We ran WC on Cu3Sn in P63/mmc and found that its DOS within ~0.2 eV of E$_F$ is 0.262 states/eV per atom.

When NiCuAl in P3m1 is calculated with DFT (PBEsol), the DOS within ~0.4 eV of E$_F$ is 0.582 states/eV per atom.

When rutile OsO$_2$ is calculated with DFT (PBEsol), the DOS within ~0.4 eV of E$_F$ is 0.557 states/eV per atom.

We ran DFT (PBE) on a (110)-oriented surface of galena (PbS) in Fm$\bar{3}$m (8.5 Å thick film) and found that its E$_{vac}$ − E$_{VBM}$ is 4.66 eV. As measured, PbS (Fm-3m) has an ionisation energy of 5 eV (photoemission threshold).